Calculated properties

Q: What does HISS give for an O vacancy with extra NH, near the a-Al2O3/a-In3GaZn2O8 interface (in the amorphous In3GaZn2O8, 0.4 Å away from interface 1) (remark: one site in one model; the passivant doesn't stay bonded at the defect; includes a wider rearrangement of the stack; an unsure charge correction; the same calculation in HSE06 missed its lab check)?
A: The defect level (+6/+3) above EV of a-In3GaZn2O8 is 1.70 eV.

Task: estimate the r2SCAN result for substitutional Zn on an Hf site near the amorphous HfO2/amorphous In3GaZn2O8 interface (interface 1, depth 2.0 Å into a-HfO2, 8 oxygen neighbors) (remark: one site in one model; a metastable level in HSE06; includes a wider rearrangement of the stack; involves a charge at which the stack's own anions bond to each other; not converged with the cell's size; the same calculation in HSE06 missed its lab check).
Answer: defect level (0/-1) above EV of a-In3GaZn2O8 0.52 eV